Al(C2H5)3 adsorbed on a NiAl(110) surface terminated by aluminum and nickel and already carrying 3.0 cyclopentadienyl ligands per square nanometer, supercell area of 1.64 nm² | r2SCAN+rVV10//rev-vdW-DF2 (remark: the same calculation in rev-vdW-DF2 missed its lab check on clean surfaces; the clean surface's cell may differ in width; it binds differently on the clean surface) | change in E_ads with respect to the pristine surface (positive = less strongly bound) 0.31 eV
oxygen vacancy in 5:1:3 amorphous In-Ga-Zn oxide (In:Ga:Zn cation ratio), average over sites, Fermi energy at the conduction band bottom, with respect to ½O2 | r2SCAN (remark: a learned potential made the glass; not checked against measurements; some of its traps are shallow in r2SCAN, and may ionise in a larger cell) | E_form, charge state 0 3.62 eV
Sc_Mo defect in a free-standing 2H-MoS2 monolayer | dielectric-dependent range-separated hybrid r2SCAN (remark: such values missed their lab check) | (+/0) level relative to the valence band maximum 0.27 eV | (+/0) level's depth below the conduction band minimum 2.48 eV | (+1/0) transition level referenced to vacuum -6.38 eV | (0/-) level relative to the valence band maximum 1.29 eV | (0/-) level's depth below the conduction band minimum 1.46 eV | (0/-1) transition level referenced to vacuum -5.36 eV
the gas-phase dissociative electron attachment e⁻ + RhCl(NH2) → Rh(NH2) + Cl⁻ | PBE0-D3(BJ)//ωB97X-D3(BJ) (remark: not checked against measurements; a ground state's spin is unsure) | thermochemical onset at 0 K -0.08 eV
amorphous In-Ga oxide (In:Ga = 1:2), In atom (bonded to 6 O at 2.02 to 2.36 Å), defect-free, quenched sample 1 | LAK on r2SCAN geometries (remark: such values missed their lab check, which had only other elements; a learned potential made the glass) | ¹¹⁵In quadrupole coupling C_Q (eQV_zz/h) -326 MHz
the gas-phase reaction Pt(acac)2 → Pt(CH3C(O)CHCO)(acac) + CH3, acac: acetylacetonate | a collision-limit estimate on CCSD(T)//PBE0-D3(BJ) with Lindemann falloff (remark: not checked against measurements) | log10 of the upper limit to the rate constant in s⁻¹ at 300 °C in 100 Pa of N2 -10.7
F⁺ fragment ion production via e⁻ + ZrOF → ZrO + F⁺ + 2e⁻ in the gas phase | r2SCAN-D4//ωB97X-D3(BJ) (remark: not checked against measurements; a ground state's spin is unsure) | thermochemical onset at 0 K 23.93 eV
initially bare bixbyite In2O3(111), after replacing 0.6 O per nm² by S, 1.78 nm² supercell | r2SCAN+rVV10 | highest occupied energy level in the top half of the slab with respect to vacuum -6.63 eV | E_LUMO − E_vac for the upper half of the slab -5.19 eV